Simulation summary

Calculations on BaW2O6 [C2/m] with r²SCAN yield a theoretical density of 7.32 g cm⁻³, an energy relative to competing phases of 67 meV per atom and an E_coh per atom of 6.44 eV atom⁻¹.
With r2SCAN+U, we obtain for WMoO4 [Cmmm] a theoretical density of 8.08 g cm⁻³ and an energy relative to competing phases of -52 meV per atom.
With r²SCAN, we obtain for TiPN3 [C2/c] a theoretical density of 4.08 g cm⁻³, an energy relative to competing phases of 76 meV per atom and an E_coh per atom of 5.51 eV atom⁻¹.
Calculations on Ti₅Sb [Cmmm] with r²SCAN yield a theoretical density of 5.61 g cm⁻³, an energy relative to competing phases of 29 meV per atom, an E_coh per atom of 4.59 eV atom⁻¹ and a density of states at the Fermi level of 0.89 per eV per atom.
With r2SCAN+rVV10, we obtain for BaTe₂O₆ [Cmcm] a theoretical density of 6.23 g cm⁻³, an energy relative to competing phases of -24 meV per atom and an E_coh per atom of 4.46 eV atom⁻¹.
Calculations on Sn₅Se₆ [C2/m] with r²SCAN yield a theoretical density of 5.83 g cm⁻³, an energy relative to competing phases of 47 meV per atom, an E_coh per atom of 3.26 eV atom⁻¹ and a density of states at the Fermi level of 0.35 per eV per atom.
With r²SCAN, we obtain for beta-Ca2SiO4 [P21/c] a theoretical density of 3.33 g cm⁻³, an energy relative to competing phases of 14 meV per atom and an E_coh per atom of 6.20 eV atom⁻¹. Measurements on it find a density of 3.28 g/cm³ (β, 293 K).
Calculations on V₈MoTc₂ [C2/m] with r²SCAN yield a theoretical density of 7.80 g cm⁻³, an energy relative to competing phases of 3 meV per atom, an E_coh per atom of 5.30 eV atom⁻¹ and a density of states at the Fermi level of 0.91 per eV per atom.